rev-vdW-DF2//r2SCAN+rVV10 gives the reaction [C5H4N]* + Ru(EtCp)2 → EtCp* + [C5H4N]Ru(EtCp)* (Ru(EtCp)2 = bis(ethylcyclopentadienyl)ruthenium) at a full inhibitor layer of pyridine (bound by pyridine → C5H4N* + ½ H2; 4.7 per nm²) on bare Cu(111) (1.48 nm² cell) (remark: not checked against measurements; from a constrained structure, not a true saddle) an ETS − E(separated reactants) of 5.97 eV and a transition-state energy relative to the adsorbed state of 6.50 eV.
detailed balance with unit sticking on optB88-vdW//rev-vdW-DF2 gives cyclo-CH(SiH3)CHCHCHCH adsorbed on the Co/Si-terminated CoSi2(110) surface (remark: the same calculation in rev-vdW-DF2 missed its lab check on binding energies) a log10 k_des (s⁻¹) at 200 °C of 4.6, a log10 k_des (s⁻¹) at 300 °C of 7.0 and a log10 k_des (s⁻¹) at 400 °C of 8.7.